Simulation summary

bare (010)-oriented β-Ga$_2$O$_3$ surface, surface Ga atom (bonded to 5 O; 1.7 Å below the adsorbate-free surface's top heavy atom) beside reacted SiF4 (split into F3Si (on Ga and O) and F (on Ga)), surface coverage 0.73 nm⁻² / HSE06 ΔSCF on r²SCAN+rVV10 geometries (remark: its lab check passed, but had no case like this; the surface is metastable, as it has a lower form; its calibration, in a metal, may not carry over; other products may be lower) / core-level Ga 2p3/2 binding energy (from the vacuum level of the adsorbate-free surface, calibrated to one measured line): 1124.03 eV